Computed values

gas-phase dissociative ionization e⁻ + ZrCl3(dmp) → ZrCl2(dmp) + Cl⁺ + 2 e⁻, dmp: 3-dimethylaminopropyl
functional: B2GP-PLYP-D3(BJ)//ωB97X-D3(BJ)
remark: not checked against measurements
thermochemical threshold energy at 0 K: 17.87 eV

ion-pair production in the gas phase (e + ZnClBr → ZnBr⁺ + Cl⁻ + e)
functional: PBE0-D3(BJ)//ωB97X-D3(BJ)
remark: not checked against measurements
thermochemical threshold energy at 0 K: 9.49 eV

gas-phase dissociative electron attachment e⁻ + InH2(OiPr) → InH2 + OiPr⁻
functional: PBE0-D3(BJ)//ωB97X-D3(BJ)
remark: not checked against measurements
thermochemical threshold energy at 0 K: 1.58 eV

gas-phase dissociative ionization e⁻ + nacnac → CH3NCCHC(CH3)NCH3⁺ + CH3 + 2 e⁻, parent molecule: the neutral radical of the N,N'-dimethyl-2,4-pentanediiminato ligand
functional: r2SCAN-D4//ωB97X-D3(BJ)
remark: not checked against measurements
thermochemical threshold energy at 0 K: 8.81 eV

ion-pair production in the gas phase (e + ZnHBr → ZnH⁺ + Br⁻ + e)
functional: CCSD(T)//ωB97X-D3(BJ)
remark: not checked against measurements
thermochemical threshold energy at 0 K: 8.69 eV

dipolar dissociation (DD) channel e + PH2(CF3) → H⁻ + [PH(CF3)]⁺ + e (gas phase, rearranged cation)
functional: PBE0-D3(BJ)//ωB97X-D3(BJ)
remark: not checked against measurements
thermochemical threshold energy at 0 K: 11.18 eV

electron-impact dissociative attachment of SnF3I gas forming SnF2I and F⁻
functional: CCSD(T)//ωB97X-D3(BJ)
remark: not checked against measurements
thermochemical threshold energy at 0 K: 1.30 eV

dissociative electron capture by gaseous SnH3Br to give SnH2Br⁻ and atomic hydrogen
functional: B2GP-PLYP-D3(BJ)//ωB97X-D3(BJ)
remark: not checked against measurements
thermochemical threshold energy at 0 K: 0.45 eV

gas-phase dissociative electron attachment e⁻ + SiH2(NHMe2) → SiH2⁻ + HNMe2
functional: B2GP-PLYP-D3(BJ)//ωB97X-D3(BJ)
remark: not checked against measurements
thermochemical threshold energy at 0 K: 0.39 eV

electron-impact dissociative attachment of ZrHF3 gas forming ZrF3 and H⁻
functional: B2GP-PLYP-D3(BJ)//ωB97X-D3(BJ)
remark: not checked against measurements
thermochemical threshold energy at 0 K: 2.55 eV

gas-phase electron-impact dissociative ionization Ga(NH2) + e⁻ → Ga⁺ + NH2 + 2e⁻
functional: r2SCAN-D4//ωB97X-D3(BJ)
remark: not checked against measurements
thermochemical threshold energy at 0 K: 9.73 eV

gas-phase PF3⁺ formation via e⁻ + RhH(PF3) → RhH + PF3⁺ + 2e⁻
functional: CCSD(T)//ωB97X-D3(BJ)
remark: not checked against measurements
thermochemical threshold energy at 0 K: 13.58 eV